Simulation summary

(010) CsHg2GaSe4 surface (I222), film thickness 12.4 Å
functional: DFT (PBEsol)
CBM depth below vacuum: 4.00 eV

(100) Nb2Te3 surface (C2/m), film thickness 18.6 Å
functional: DFT-LDA
vacuum work function: 4.76 eV

La7In (Fm-3m), Pb substituting for In, 1 in 4
functional: HSE06 hybrid DFT
density of electronic states g(E) within roughly 0.4 eV on either side of the Fermi level: 1.202 states/eV per atom

Nb2NiSi2 (Immm), neutral Ni antisite on the Nb site (NiNb), 35 atoms per supercell, pure elements as reference
functional: DFT-LDA
remark: doubtful: it includes the strain energy of another functional's geometry
defect formation enthalpy ΔH_f: 2.49 eV

H3CdSI3 (P1), sheet, 2 layers
functional: rVV10
cleavage energy: 0.22 J/m²

Sc3Pd12Al (P4/mmm)
functional: r2SCAN meta-GGA
density of electronic states g(E) within roughly 0.4 eV on either side of the Fermi level: 0.641 states/eV per atom

2H-BaNiO3 (P6_3/mmc), Sb dopant on a Ni site (SbNi), 1 out of 12
functional: vdW-DF2
net spin magnetisation per cell: 1 Bohr magnetons
maximum site-projected spin moment: 0.328 Bohr magnetons

(10-11) hexagonal HfB2 surface, film thickness 14.9 Å
functional: HSE06 hybrid DFT
calculated band-gap energy: 0.00 eV
experimental value: bulk HfB2 (P6/mmm): band gap = 0 eV (a metal, no gap)

W2PtPd3, (110)-cut slab, roughly 9 angstroms thick, using the ordered phase's crystallographic axes, outermost palladium atoms replaced by silver
functional: rev-vdW-DF2
vacuum work function: 5.17 eV

(010) LiLa2ReO6 surface (P2_1/c), film thickness 11.3 Å
functional: r2SCAN+rVV10
ionization potential (IP): 4.14 eV

(001) TaV2Si6 surface (C222), film thickness 12.8 Å
functional: r2SCAN+SOC
vacuum work function: 4.30 eV

(10-10) HfZr2C3 surface (P-3m1), film thickness 14.2 Å
functional: r2SCAN+rVV10+SOC
γ_surf: 4.23 J/m²

(010) Zn2SiF8 surface (C2/m), film thickness 9.7 Å
functional: PET-MAD-S 1.6 (machine-learned potential)
γ_surf: 0.58 J/m²

(001) BaAsF surface (Cmcm), film thickness 10.7 Å
functional: MS-PBEl
density of electronic states g(E) within roughly 0.2 eV on either side of the Fermi level: 0.169 states/eV per atom

Cu3NiV4O14 (P1)
functional: AM05
remark: doubtful: it includes the strain energy of another functional's geometry
formation energy: -1.73 eV atom⁻¹

Pt2InS3 (P-3m1)
functional: r2SCAN meta-GGA
density of electronic states g(E) within roughly 0.4 eV on either side of the Fermi level: 0.292 states/eV per atom